Simulation summary

formula & symmetry & method & lightness in the CIE L*a*b* color space & CIELAB red-green coordinate a* & colour coordinate b* & chroma (C*$_{ab}$) \\
\hline
Ga$_{2}$Rh$_{2}$CoMnTi$_{2}$ & P$\bar{4}$m2 & r²SCAN & 76 & -1 & -1 & 2 \\